activated complex in the gas-phase protolytic reaction between Zr(OH)F₃ and H₂O that yields Zr(OH)₂F₂ and HF, singlet path / ωB97X-D3(BJ) / breaking Zr–F bond length 2.29 Å / Mayer bond order of the breaking Zr–F bond 0.35 / breaking H–O bond length 1.30 Å / Mayer bond order of the breaking H–O bond 0.34 / forming Zr–O bond length 2.08 Å / MBO of the forming Zr–O bond 0.61